Compound & Symmetry & Case & Functional & Theoretical band gap Eg [eV] & measured \\
\hline
chalcopyrite CuGaS2 & I-42d, No. 122 & - & PBE+D3(BJ) & 0.6 & band gap = 2.4 eV \\
CdZn2Al2O6 & R3m, No. 160 & - & DFT-r2SCAN & 1.1 & - \\
NaCl-type ErAs & - & - & DFT-PBE & 0.0 & - \\
CuAlZr2O6 & Pmm2 & at 5 GPa & DFT-PBEsol & 1.1 & - \\
Mg3Y2P4 & P-43m & - & HSE06@PBE & 2.1 & - \\
Sr2Hf2SiCl5 & Immm, No. 71 & +0.5% biaxial strain parallel to (010) & DFT-PBEsol & 0.0 & - \\
Cu2Sc2S3Se & C2 & -3% uniaxial strain along [100] & PBE0 & 2.9 & - \\
ordered Mg2Sn0.5Ge0.5 & P4/mmm, No. 123 & - & revPBE & 0.0 & - \\
Zr2Nb3C2N3 & Cm, No. 8 & +1.5% [100] uniaxial strain & DFT-PBEsol & 0.0 & - \\
Ni3Zn & Pm-3m, No. 221 & in the Ni3Si lattice & WC & 0.0 & - \\
ordered Ge0.75Si0.25 & P-6m2, No. 187 & -2% [0001] uniaxial strain & DFT-r2SCAN & 0.2 & - \\
Ag4HfSe2S2 & P-421m & - & DFT-HSE06 & 2.1 & - \\